Simulation summary

| compound | system | method | remark | result |
|---|---|---|---|---|
| an isolated pair of neutral S and Hf atoms | lowest electronic state found, the interaction energy over the bare nuclei's repulsion | scalar-relativistic r2SCAN | not checked against measurements; lacks spin-orbit coupling, which matters here | interatomic screening function at 1.5 Å separation 0.000865; interatomic screening function at 1.6 Å separation 0.000336; interatomic screening function at 1.8 Å separation -0.000352; interatomic screening function at 2 Å separation -0.000697 |
| isolated neutral Na–Rb atom pair | lowest electronic state found, interaction energy divided by the bare nuclear Coulomb repulsion | scalar-relativistic r2SCAN | not checked against measurements | interatomic screening function at 1.1 Å separation 0.0106; interatomic screening function at 1.2 Å separation 0.00828; interatomic screening function at 1.3 Å separation 0.00639; interatomic screening function at 1.4 Å separation 0.00487; interatomic screening function at 1.5 Å separation 0.00369; interatomic screening function at 1.6 Å separation 0.00278 |
| an isolated pair of neutral Cu and Br atoms | lowest electronic state found, the interaction energy over the bare nuclei's repulsion | scalar-relativistic r2SCAN | not checked against measurements | interatomic screening function at 1.2 Å separation 0.00300; interatomic screening function at 1.3 Å separation 0.00193; interatomic screening function at 1.4 Å separation 0.00116; interatomic screening function at 1.5 Å separation 0.000611; interatomic screening function at 1.6 Å separation 0.000219; interatomic screening function at 1.8 Å separation -0.000247 |
| isolated neutral Li–Ti atom pair | lowest electronic state found, interaction energy divided by the bare nuclear Coulomb repulsion | scalar-relativistic r2SCAN | not checked against measurements; r2SCAN's free Ti atom has a configuration that isn't the lowest in CCSD(T) | interatomic screening function at 1.1 Å separation 0.0143; interatomic screening function at 1.2 Å separation 0.0102; interatomic screening function at 1.3 Å separation 0.00745; interatomic screening function at 1.4 Å separation 0.00560; interatomic screening function at 1.5 Å separation 0.00429; interatomic screening function at 1.6 Å separation 0.00326 |
| isolated neutral I–Ba atom pair | lowest electronic state found, interaction energy divided by the bare nuclear Coulomb repulsion | scalar-relativistic r2SCAN | not checked against measurements | interatomic screening function at 0.8 Å separation 0.0151; interatomic screening function at 0.9 Å separation 0.0110; interatomic screening function at 1 Å separation 0.00810; interatomic screening function at 1.1 Å separation 0.00610; interatomic screening function at 1.2 Å separation 0.00468; interatomic screening function at 1.3 Å separation 0.00362 |
| isolated neutral Pt–Pb atom pair | lowest electronic state found, interaction energy divided by the bare nuclear Coulomb repulsion | scalar-relativistic r2SCAN | not checked against measurements; lacks spin-orbit coupling, which matters here | interatomic screening function at 2 Å separation -1.54e-05; interatomic screening function at 2.2 Å separation -8.37e-05 |
| an isolated pair of neutral N and Pd atoms | lowest electronic state found, the interaction energy over the bare nuclei's repulsion | scalar-relativistic r2SCAN | not checked against measurements | interatomic screening function at 0.15 Å separation 0.341; interatomic screening function at 0.2 Å separation 0.267; interatomic screening function at 0.25 Å separation 0.209; interatomic screening function at 0.3 Å separation 0.163; interatomic screening function at 0.35 Å separation 0.130; interatomic screening function at 0.4 Å separation 0.105 |
| isolated neutral Cl–Se atom pair | lowest electronic state found, interaction energy divided by the bare nuclear Coulomb repulsion | scalar-relativistic r2SCAN | not checked against measurements | interatomic screening function at 1.8 Å separation -0.000277; interatomic screening function at 2 Å separation -0.000655 |
| isolated neutral Ne–Cr atom pair | lowest electronic state found, interaction energy divided by the bare nuclear Coulomb repulsion | scalar-relativistic r2SCAN | not checked against measurements | interatomic screening function at 2.6 Å separation 8.68e-05; interatomic screening function at 2.8 Å separation 4.91e-05 |
| isolated neutral Ar–Tc atom pair | lowest electronic state found, interaction energy divided by the bare nuclear Coulomb repulsion | scalar-relativistic r2SCAN | not checked against measurements | interatomic screening function at 0.6 Å separation 0.0436; interatomic screening function at 0.7 Å separation 0.0311; interatomic screening function at 0.8 Å separation 0.0220 |
| an isolated pair of neutral Cl and As atoms | lowest electronic state found, the interaction energy over the bare nuclei's repulsion | scalar-relativistic r2SCAN | not checked against measurements | interatomic screening function at 0.5 Å separation 0.0684; interatomic screening function at 0.6 Å separation 0.0449; interatomic screening function at 0.7 Å separation 0.0307; interatomic screening function at 0.8 Å separation 0.0220; interatomic screening function at 0.9 Å separation 0.0162; interatomic screening function at 1 Å separation 0.0119 |
| an isolated pair of neutral Zn and In atoms | lowest electronic state found, the interaction energy over the bare nuclei's repulsion | scalar-relativistic r2SCAN | not checked against measurements | interatomic screening function at 1.3 Å separation 0.00261; interatomic screening function at 1.4 Å separation 0.00183; interatomic screening function at 1.5 Å separation 0.00129; interatomic screening function at 1.6 Å separation 0.000901; interatomic screening function at 1.8 Å separation 0.000422; interatomic screening function at 2 Å separation 0.000174 |
| isolated neutral Mn–Kr atom pair | lowest electronic state found, interaction energy divided by the bare nuclear Coulomb repulsion | scalar-relativistic r2SCAN | not checked against measurements | interatomic screening function at 0.25 Å separation 0.181; interatomic screening function at 0.3 Å separation 0.143; interatomic screening function at 0.35 Å separation 0.113; interatomic screening function at 0.4 Å separation 0.0881; interatomic screening function at 0.45 Å separation 0.0701; interatomic screening function at 0.5 Å separation 0.0570 |
| isolated neutral Li–Sc atom pair | lowest electronic state found, interaction energy divided by the bare nuclear Coulomb repulsion | scalar-relativistic r2SCAN | not checked against measurements | interatomic screening function at 1.3 Å separation 0.00854; interatomic screening function at 1.4 Å separation 0.00628; interatomic screening function at 1.5 Å separation 0.00469; interatomic screening function at 1.6 Å separation 0.00349; interatomic screening function at 1.8 Å separation 0.00166; interatomic screening function at 2 Å separation 0.000257 |
| isolated neutral Ca–Ti atom pair | lowest electronic state found, interaction energy divided by the bare nuclear Coulomb repulsion | scalar-relativistic r2SCAN | not checked against measurements | interatomic screening function at 0.5 Å separation 0.0713; interatomic screening function at 0.6 Å separation 0.0506; interatomic screening function at 0.7 Å separation 0.0351 |
| isolated neutral Te–Os atom pair | lowest electronic state found, interaction energy divided by the bare nuclear Coulomb repulsion | scalar-relativistic r2SCAN | not checked against measurements; lacks spin-orbit coupling, which matters here | interatomic screening function at 2 Å separation -1.66e-05; interatomic screening function at 2.2 Å separation -0.000111 |